Nb2Au (space group I4/mcm) was studied in SevenNet-l3i5 (machine-learned potential), where its volume per atom equals 19.2 Å^3/atom. Within DFT (r2SCAN), MoFe₂Ni₅ (space group I4/mmm) (remark: doubtful) is found to have a calculated band gap Eg of 0.00 eV. ordered Zr₀.₅Ti₀.₅PdSi₂ (space group Pm) was studied in DFT (PBEsol), where its ΔHf equals -0.59 eV atom⁻¹. Ni₃AgCu₂ (space group P3m1) was studied in EAM (force field), where its lowest optical phonon frequency at Γ (imaginary shown as negative) equals 43.90 cm-1. When LuAg4 (I4/m) is measured, a = 6.67, c = 4.158 Å (MoNi4 type (D1a), powder). LuAg₄ (space group I4/m) was studied in DFT (r2SCAN), where its lattice parameter a equals 6.699 angstrom, its c equals 4.146 angstrom, its density equals 10.82 g/cc and its mean NN distance equals 2.942 angstrom. Within DFT-LDA, CsLiCdSe₂ (space group Cm) (remark: doubtful: it includes the strain energy of another functional's geometry) is found to have an energy relative to the I4̄m2 ordering of 25.13 meV per atom. LaNiAs (space group P6₃/mmc) (on the lattice of LaNiSb) was studied in DFT (PBEsol), where its mean NN distance equals 2.771 angstrom and its ⟨d⟩ from the As site to its 3 NNs equals 2.522 angstrom. ordered MoIn₀.₅Ga₀.₅O₄ (space group Imm2) (at 2.5 GPa) was studied in DFT (r2SCAN), where its lattice parameter a equals 6.542 angstrom, its lattice constant b equals 6.599 angstrom, its c equals 6.239 angstrom, its density equals 6.220 g/cc, its mean NN distance equals 1.955 angstrom and its d_min(Mo–first shell) equals 1.877 angstrom. Within DFT (r2SCAN), SrVF₆ (space group Fm3̄m) is found to have a volume per atom of 19.3 Å^3/atom. TbMnSb₂ (space group P4/nmm) (+2.4% biaxial strain in the (001) plane) was studied in DFT (r2SCAN) (remark: doubtful: the cells may be in different spin or electronic states, so their differences needn't come from the stated change), where its strain energy Es equals -27.25 meV per atom. Ta₃Ni₄ (space group I4/mmm) (+2% uniaxial strain along [100]) was studied in DFT (r2SCAN), where its DOS within ~0.2 eV of EF equals 0.471 states/eV per atom, its strain energy Es equals 2.532 meV per atom and its uniaxial stress (tension positive) equals 2.919 GPa. Within optPBE-vdW, Au4Cu3 (space group I4/mmm) is found to have a DOS within ~0.2 eV of EF of 0.300 states/eV per atom. Within DFT (PBEsol), YAuZn₂Ge (space group I4mm) is found to have a ΔHf of -0.57 eV atom⁻¹. CuSO4 (space group C2/c) was studied in LC-ωPBE (remark: doubtful), where its calculated band gap Eg equals 8.87 eV. Within DFT (PBEsol), TiIrRhAl (space group I4̄m2) is found to have a DOS within ~0.2 eV of EF of 0.273 states/eV per atom and an average electron speed at the Fermi level of 6.143 10⁵ m/s. RuCuF₆ (space group P3̄1c) was studied in DFT (r2SCAN), where its density equals 4.852 g/cc, its mean NN distance equals 1.929 angstrom, its lattice parameter a equals 4.880 angstrom, its c equals 9.249 angstrom and its ⟨d⟩ from the Cu site to its 6 NNs equals 2.022 angstrom. MoIr₂Co (space group Ama2) (+2% uniaxial strain along [100]) was studied in DFT (r2SCAN), where its lattice parameter a equals 4.420 angstrom, its lattice constant b equals 9.384 angstrom, its c equals 5.348 angstrom, its density equals 16.15 g/cc, its mean NN distance equals 2.627 angstrom and its d_min(Mo–first shell) equals 2.598 angstrom. Y₃NbO₇ (space group Pnma) was studied in DFT (r2SCAN), where its ΔHf equals -3.64 eV atom⁻¹. Within hybrid DFT (HSE06), Li₃ScBi₂ (space group P3̄m1) is found to have a calculated band gap Eg of 0.00 eV. Within DFT (PBEsol), Ga₄BP₅ (space group I4̄m2) is found to have a polycrystalline shear wave velocity of 3.870 km s⁻¹ and a Debye temperature (elastic) of 485.7 K. Within rigid-ion Morse (force field), Al₂Ti₂O₇ (space group C2/c) (at 12 GPa) (remark: doubtful: it relaxed to a cell whose proportions differ from the given one's by over 8%) is found to have a volume per atom of 10.7 Å^3/atom. Sr₄CaCd (space group P4/mmm) was studied in PET-OMAD-S (machine-learned potential) (remark: without LO-TO splitting), where its highest optical phonon frequency at Γ equals 128 cm-1. Within TASK, SnFBr (space group C2/m) is found to have a calculated band gap Eg of 3.60 eV. PtAg₃ (space group Pm3̄m) (+3.6% shear strain between [001] and [110]) was studied in hybrid DFT (HSE06), where its DOS within ~0.2 eV of EF equals 0.240 states/eV per atom and its average electron speed at the Fermi level equals 11.57 10⁵ m/s.